DFT results

formula	system	theory	remark	vertical transition level for charge +2 to +1 above the VBM of 4H-SiC [eV]	energy gained by relaxing the defect in charge state +1 from the geometry of charge state +2 [eV]	vertical transition level for charge +1 to +2 above the VBM of 4H-SiC [eV]	energy gained by relaxing the defect in charge state +2 from the geometry of charge state +1 [eV]	configuration-coordinate difference ΔQ between the +2 and +1 charge states [amu^½ Å]
V_C near the interface of SiO₂ on polar 4H-SiC surfaces (interface model 3)	SiC side of interface 1 between Si-face 4H-SiC(0001) and SiO₂, depth 1.2 Å, site with bonds to 4 Si	hybrid DFT (HSE06)	one site in one model; a metastable level; the defect moves or rebonds away from this site; this method missed its lab check	2.26	0.75	0.56	0.95	2.2